Computed values

compound  symmetry  theory  result
tetragonal La2NiIn  No. 123  r²SCAN  mean Bader basin volume (La) 24.2 Å³; mean Bader basin volume (Ni) 22.7 Å³; mean Bader basin volume (In) 34.1 Å³
Hf4W2Al3C3  C2/c  r²SCAN  mean Bader basin volume (Hf) 13.6 Å³; mean Bader basin volume (W) 18.5 Å³; mean Bader basin volume (Al) 18.0 Å³; mean Bader basin volume (C) 11.5 Å³
monoclinic Cs6AuCl5  No. 12  r2SCAN+rVV10  mean Bader basin volume (Cs) 39.9 Å³; mean Bader basin volume (Au) 49.4 Å³; mean Bader basin volume (Cl) 39.8 Å³
monoclinic CoRh2Ge4  No. 12  r²SCAN  mean Bader basin volume (Co) 12.0 Å³; mean Bader basin volume (Rh) 17.4 Å³; mean Bader basin volume (Ge) 16.4 Å³
tetragonal MgNiSn  No. 129  r²SCAN  mean Bader basin volume (Mg) 6.6 Å³; mean Bader basin volume (Ni) 17.0 Å³; mean Bader basin volume (Sn) 31.7 Å³
LaScMg4  F-43m  r²SCAN  mean Bader basin volume (La) 30.8 Å³; mean Bader basin volume (Sc) 20.6 Å³; mean Bader basin volume (Mg) 20.7 Å³
orthorhombic Zr3CoGe2  No. 62  r²SCAN  mean Bader basin volume (Zr) 15.8 Å³; mean Bader basin volume (Co) 16.3 Å³; mean Bader basin volume (Ge) 23.2 Å³
orthorhombic C6H8MnN2O4S  No. 63  r2SCAN+rVV10  mean Bader basin volume (N) 13.1 Å³; mean Bader basin volume (H) 4.7 Å³; mean Bader basin volume (Mn) 10.5 Å³; mean Bader basin volume (C) 10.0 Å³; mean Bader basin volume (O) 15.1 Å³; mean Bader basin volume (S) 3.5 Å³